First-principles data

[RPBE//r2SCAN+rVV10] initially clean Nb(110) after adsorption of 3.3 I atoms per nm², reaction I(g) → I(surface), simulation cell with a 0.92 nm² cross-section parallel to the surface (remark: r2SCAN+rVV10 missed its lab check): coverage-averaged reaction energy, 0 → this coverage = -3.41 eV
[PBEsol] zinc and titanium co-doped AlN, hexagonal BN-like polymorph with planarity enforced, 8.33% and 8.33% of cation sites respectively, Al₄₀Zn₄Ti₄N₄₈ SQS supercell, one configuration, coherent with wurtzite (0001) at +1% biaxial strain (remark: not checked against measurements): energy relative to the wurtzite film = 251.2 meV per formula unit
[a collision-limit estimate on ωB97M(2)//PBE0-D3(BJ)] gas-phase reaction Pt(PF3)3 → Pt(PF3)2 + PF3 (remark: not checked against measurements): maximum possible log10 k∞ at 200 °C, k∞ in s⁻¹ = 4.4, maximum possible log10 k∞ at 300 °C, k∞ in s⁻¹ = 6.9, maximum possible log10 k∞ at 400 °C, k∞ in s⁻¹ = 8.7
[r2SCAN] Pmc21 MgZnO₂ doped with 2.6×10^21 cm^-3 Si on Mg sites (12.5% substitution), ordered alloy, neutral dopants in a periodic supercell, undoped r2SCAN lattice parameters, without SOC (remark: the same calculation in HSE06 missed its lab check): conductivity effective mass along a for the undoped host with rigid bands filled to the same electron concentration = 0.731 m₀, b-axis optical mass m*_opt (undoped host, rigid bands, same electron concentration) = 0.827 m₀, rigid-band optical mass m*_opt along c of the undoped crystal at matched electron density = 0.708 m₀